Simulation summary

With HSE06, we obtain for Ca4Al6O12(O2) [R3m] a magnetic moment per atom of 0.0 Bohr magnetons per atom. With r2SCAN, we obtain for Mn2Al3Si2 [Cm] an enthalpy of formation of -0.1 eV per atom. With r2SCAN, we obtain for KBF4 [P213] a magnetic moment per atom of 0.0 Bohr magnetons per atom. Calculations on TaW3Si8 [P4/mmm] with r2SCAN yield a magnetic moment per atom of 0.0 Bohr magnetons per atom. With r2SCAN, we obtain for HfNbSi2SbS [P4/nmm] a volume of 17 Å³ per atom. Calculations on CuCd2GaTe4 [I-42m] with HSE06+D3 yield a magnetic moment per atom of 0.0 Bohr magnetons per atom. Calculations on the (120) face of Ag3SbS4 [Pmn2_1] with r2SCAN yield a specific surface energy of 0.2 J/m2. Calculations on Hg3SeS2 [Cc] with HSE06 yield a calculated direct band gap of 0.17 eV. With RPBE, we obtain for the (311) face of ErPt2 Laves phase a ΔE_O (RPBE) of -1.77 eV. With r2SCAN, we obtain for the (110) face of AgCd11Zn4Te15F [Cm] a specific surface energy of 0.3 J/m2. Calculations on NiSeS [Pmn21] with r2SCAN+rVV10 yield a shear modulus of 58 GPa and a Young's modulus (Y) of 142 GPa. With HSE06, we obtain for Cd3Al2Si3O12 [Ia-3d] a calculated direct band gap of 5.07 eV and a calculated band gap including spin-orbit coupling of 4.95 eV. Calculations on SnSiS4 [I-4] with r2SCAN yield an enthalpy of formation of -0.6 eV per atom. With r2SCAN, we obtain for RhSn2 [I4/mcm] a bulk elastic modulus of 122 GPa. Calculations on the (001) face of Mg2WMoN4 [Pmmn] with r2SCAN yield an IP of 3.3 eV. With HSE06, we obtain for YTeBr [Pnma] a calculated direct band gap of 2.87 eV.